Calculated properties

Task: estimate the DFT (PBEsol) result for Zr3In in Pm-3n.
Answer: lowest Γ-point phonon frequency excluding acoustic modes (imaginary reported as negative) 93.80 cm-1, λe-ph 0.543 and electron MFP at room temperature 3.083 nm

Q: What does HSE06+D3(BJ) give for Sn3GeS2Se6 in Pm, no. 6?
A: The theoretical energy gap is 0.86 eV.

Task: estimate the HSE06 hybrid DFT result for Ta3Cr in P4/mmm, no. 123.
Answer: DOS near EF (about ±0.2 eV) 0.851 states/eV per atom and mean Fermi velocity ⟨vF⟩ 4.959 10⁵ m/s

Task: estimate the r2SCAN meta-GGA result for Mg3CdZn4Te8 in P3m1, no. 156.
Answer: hole effective mass (harmonic mean over directions) 0.398 m_0

Task: estimate the r2SCAN meta-GGA result for HfTiMoPd in P4mm, no. 99.
Answer: formation enthalpy -0.43 eV/atom

Q: What does DFT (PBEsol) give for Ga2AlAs3 in P-3m1, no. 164 (on the lattice of In2AlAs3)?
A: The product of resistivity and electron mean free path along the c direction is 9.261 10⁻¹⁶ Ω m².

Task: estimate the HSE06 hybrid DFT result for Nb2GaC MAX phase in P63/mmc, no. 194 (-1.5% biaxial strain in the (0001) plane).
Answer: lowest Γ-point phonon frequency excluding acoustic modes (imaginary reported as negative) 83.67 cm-1

Q: What does DFT-LDA give for VSn3Se8 in P2/m, no. 10 (remark: doubtful: it includes the strain energy of another functional's geometry)?
A: The formation enthalpy is -0.36 eV/atom.

Task: estimate the HSE06 hybrid DFT result for fergusonite LuNbO4 (remark: doubtful: it includes the strain energy of another functional's geometry).
Answer: formation enthalpy -3.26 eV/atom

Q: What does optB88-vdW give for La2ZnIn in Pmm2?
A: The DOS near EF (about ±0.2 eV) is 0.938 states/eV per atom and the mean Fermi velocity ⟨vF⟩ is 2.494 10⁵ m/s.

Q: What does DD-r²SCANH give for chalcopyrite CdSiAs2 in I-42d?
A: The theoretical energy gap is 1.40 eV.
Experimentally, it has a band gap of 1.55 eV (chalcopyrite).

Task: estimate the rev-vdW-DF2 result for Ba2MgS2BrCl in I4mm (remark: doubtful: the cell isn't fully relaxed).
Answer: formation enthalpy -2.22 eV/atom